First-principles data

SOGGA gives BeNaAgSiSe₄ (space group C2) (remark: doubtful: it includes the strain energy of another functional's geometry) an energy relative to the I-4 order with 100% unlike pairs of 30.10 meV/atom.

r2SCAN gives CaAgAsS₄ (space group I-4) (I-4 order with 78% unlike pairs) (remark: doubtful: the cells may differ in a second way, such as a distortion that only some of them made, so their differences needn't come from the stated change) an energy relative to the I-4 order with 100% unlike pairs of -20.55 meV/atom.

PET-MAD-S 1.6 (machine-learned potential) gives K₂InGaTe₄ (space group C2) (remark: doubtful: the cells may differ in a second way, such as a distortion that only some of them made, so their differences needn't come from the stated change) an energy relative to the I-4 order with 100% unlike pairs of -7.839 meV/atom.

PBE0 predicts that KNaCdSnS₄ (space group C2) (remark: doubtful: it includes the strain energy of another functional's geometry) has an energy relative to the I-4 order with 100% unlike pairs of 99.80 meV/atom.